- Hf(0001) grown on TaIr3(111): r2SCAN+rVV10 ideal work of separation (W_sep) 5.38 J/m^2, minimum interfacial distance 2.60 Å, contact potential Vc -0.80 eV